Computed values

Compound  Symmetry  System  Theory  Remark  Result
HfTi<sub>2</sub>Te<sub>6</sub>  P-31m, No. 162  P-31m configuration, 67% heteroatomic pairs  PBEsol+DMFT  -  calculated band gap 0.00 eV
BaIrGeO<sub>6</sub>  P312, No. 149  -  DFT-LDA  -  net magnetic moment 0.00 μB/atom
Mg2Zn2S3Te  R3m  -  MACE-MPA-0+D3(BJ) (machine-learned potential)  without LO-TO splitting  highest zone-center phonon frequency 360 cm-1
Pt<sub>3</sub>Cd<sub>7</sub>  Im-3m, No. 229  -  DFT (PBEsol)  -  density of states within about 0.4 eV of the Fermi level 0.385 states/eV per atom
GeSi3C3Sn  P3m1  -3% uniaxial strain along [0001], other dimensions held  WC  -  density of states within about 0.4 eV of the Fermi level 0.110 states/eV per atom
CaMgW<sub>4</sub>O<sub>10</sub>  Amm2, No. 38  -  r2SCAN meta-GGA  -  density 7.985 g/cm³; mean distance to the nearest neighbour 1.941 Å; lattice constant a 10.07 Å; lattice constant b 3.795 Å; lattice constant c 10.45 Å; mean distance from the W site to its first shell of neighbours 1.877 Å
MgZrPt<sub>4</sub>Ga<sub>2</sub>  Amm2, No. 38  +3% isotropic strain within the (001) plane  r2SCAN meta-GGA  -  density of states within about 0.2 eV of the Fermi level 0.350 states/eV per atom; energy relative to the unstrained cell 18.37 meV/atom; mean in-plane stress, positive in tension 5.904 GPa
MnCoFe2  P4/mmm  +0.75% uniaxial strain along [001]  DFT (PBEsol)  -  orbital moment of the most magnetic element 0.049 μB; energy relative to the unstrained cell 0.286 meV/atom; uniaxial stress, positive in tension 1.107 GPa